| Formula | System | Functional | Remark | Out-of-plane electric field in the film (negative if it opposes the polarization) [MV/cm] |
|---|---|---|---|---|
| a shorted capacitor of polar (Pca21) Hf0.5Zr0.5O2 (001) between Mo(110) electrodes | 8 cation planes thick, ordered alloy, bcc Mo strained to fit the film, abrupt single-domain model, polarization counted from cubic fluorite, with 1/2 F added for each outermost cation at its top interface, polarized away from the top interface | TASK on r²SCAN+rVV10 geometries | not checked against measurements | 1.3 |